{"formula": "amorphous InGaZnO4 of low density (4.75 g/cm³)", "case": "Zn atom (bonded to 4 O; 3.64 Å from the defect) at interstitial H (charge -1; as H on metal; nearest metals Ga at 1.7 Å, Zn at 1.7 Å, Zn at 3.4 Å, In at 3.6 Å and Zn at 3.6 Å)", "xc": "LAK on r²SCAN geometries", "remark": "such values missed their lab check; a learned potential made the glass; usually not the lowest form at this charge", "⁶⁷Zn NMR quadrupolar coupling parameter C_Q [MHz]": -8.3}